DFT results

PtAg3 [Pm-3m], Zn substituting for Ag, 1 in 24; r²SCAN; DOS near EF (about ±0.4 eV) 0.257 states/eV per atom
GeSi4O10 [F222], V_O^× (site 3 of 3), 30-atom cell, chemical potentials of the pure elements; SevenNet-l3i5 (machine-learned potential); formation energy E_f 5.5 eV